* PuSnCl5 [P21/m]: r²SCAN+rVV10 shifted to the HSE06 gap direct absorption edge (α = 1 μm⁻¹) 3.22 eV, computed blueshift of the absorption onset from the bandgap 0.01 eV, direct absorption edge (α = 10 μm⁻¹) 5.83 eV, direct-transition absorption coefficient α(589 nm) 0.00 per μm, ideal solar conversion efficiency of a 0.5 micron thick PV cell without phonon-assisted absorption 2.4 %
* Sn3CuPt4La2 [P-4m2, no. 115], 119Sn Mössbauer spectrum: DFT (r2SCAN) average Mössbauer isomer shift (IS) referenced to CaSnO3 or SnO2 1.57 mm/s
* NbZr5 [P-62m, no. 189]: DFT (r2SCAN) ε_2^inter(3 eV) 17, ε_2^inter(5 eV) 9.2
* AuPd2Ca2 [Immm, no. 71]: DFT (r2SCAN) free-carrier plasma energy without interband screening 4.68 eV, minimum unscreened plasma energy over polarizations 3.99 eV, lowest volume plasmon energy E_p 7.69 eV, plasmonic quality factor −ε_1/ε_2 at 633 nm 0.36, solar-weighted absorptance of an optically thick sample 45 %, visible light transmittance of a 10 nm film 40 %
* PtLaSi [P2_13, no. 198]: DFT (r2SCAN) compression modulus 113 GPa
* Rh2Sc5 [Ibam, no. 72]: DFT (r2SCAN) DOS at the Fermi level 1.07 per eV per atom
* CoCuNa2F6 [P2_1/c, no. 14]: r²SCAN+U local magnetic moment on Cu -0.76 μB, local magnetic moment on Co 2.59 μB
* CaSbTe2 [P4/mmm, no. 123]: r²SCAN+rVV10 σ_abs/V for a small spherical nanoparticle in water at λ = 400–700 nm 49 μm²/μm³, σ_abs/V for a small spherical nanoparticle in water at λ = 700–1350 nm 4.8 μm²/μm³
* Zn3Rh2Sr2 [C2/m, no. 12]: DFT (r2SCAN) single-crystal elastic constant C11 95.4 GPa, single-crystal elastic constant C12 34.4 GPa, single-crystal elastic constant C13 35.4 GPa, single-crystal elastic constant C22 123 GPa, single-crystal elastic constant C23 66.2 GPa, single-crystal elastic constant C33 104 GPa
* Ga2MgSiAs4 [I-42m, no. 121]: GW (G₀W₀@r²SCAN) computed lowest direct bandgap 1.72 eV, renormalisation factor Z at the valence-band maximum 0.77, quasi-particle pole strength at the conduction band bottom 0.79, computed E_g (with SOC) 1.66 eV, computed direct band gap with SOC 1.66 eV
* Ga2AgPd2Sc [P-3m1, no. 164]: DFT (r2SCAN) free-carrier plasma energy without interband screening 5.82 eV, minimum unscreened plasma energy over polarizations 5.20 eV, lowest volume plasmon energy E_p 12.76 eV, plasmonic quality factor −ε_1/ε_2 at 633 nm 0.85, solar-weighted absorptance of an optically thick sample 34 %, visible light transmittance of a 10 nm film 41 %
* CoZr3Hf3As2 [P-62m, no. 189]: DFT (r2SCAN) Hf 5d electron count per atom (filled states) 3.1, E_F-referenced center of mass of the occupied Hf 5d partial DOS -1.91 eV, Zr 4d electron count per atom (filled states) 3.1, E_F-referenced center of mass of the occupied Zr 4d partial DOS -1.89 eV, Co 3d electron count per atom (filled states) 7.8, E_F-referenced center of mass of the occupied Co 3d partial DOS -2.06 eV